MoVS2Se2 (P-6m2) | rev-vdW-DF2 | enthalpy of formation: -0.85 eV per atom